DFT results

r²SCAN gives interstitial O near the orthorhombic Hf<sub>0.5</sub>Zr<sub>0.5</sub>O<sub>2</sub>(100)/amorphous SiO<sub>2</sub> interface (1.6 Å into the orthorhombic Hf0.5Zr0.5O2 from interface 2, bonded to 2 Hf + 1 O + 1 Zr at charge +2, bonded to 1 Hf + 2 Zr at charge -2) (remark: one site in one model; a metastable level in HSE06; includes a wider rearrangement of the stack; the defect moves or rebonds away from this site; the same calculation in HSE06 missed its lab check) a CTL (0/-1) relative to the o-Hf<sub>0.5</sub>Zr<sub>0.5</sub>O<sub>2</sub> VBM of 1.83 eV and a CTL (-1/-2) relative to the o-Hf<sub>0.5</sub>Zr<sub>0.5</sub>O<sub>2</sub> VBM of 0.84 eV.